Computed values

| crystal | case | method | remark | ⁷¹Ga C_Q [MHz] | η (EFG) |
|---|---|---|---|---|---|
| a-InGaZnO4 model prepared by cooling at 270 K/ps | Ga atom (neighbours O at 1.85, 1.87, 1.96 and 2.06 Å; H at 1.67 Å; nearest metal Zn at 2.82 Å; 1.67 Å from the defect) at interstitial H (charge -1; as H on metal; nearest metals Ga at 1.7 Å, Ga at 1.8 Å, Ga at 2.5 Å, In at 2.8 Å and Ga at 3.2 Å) | LAK on r2SCAN geometries | such values missed their lab check; a learned potential made the glass; usually not the lowest form at this charge; includes a lasting rearrangement of the glass | 7.5 | 0.60 |